Calculated properties

orthorhombic Al₂SbAs (Cmmm, orthorhombic), superlattice period 1 + 1
functional: PBEsol
Vickers hardness (empirical estimate): 3.102 GPa
longitudinal speed of sound in a polycrystal: 4.678 km/s
transverse speed of sound in a polycrystal: 2.318 km/s
elastic Debye temperature: 257.5 K

cubic indium nitride
functional: LDA
Vickers hardness (empirical estimate): 8.313 GPa
longitudinal speed of sound in a polycrystal: 5.558 km/s
transverse speed of sound in a polycrystal: 2.779 km/s
elastic Debye temperature: 376.3 K
lab value: InN (P63mc): Vickers hardness 11.2 GPa, Debye temperature 660 K (calorimetric, fit over narrow temperature range, heat capacity Debye fit)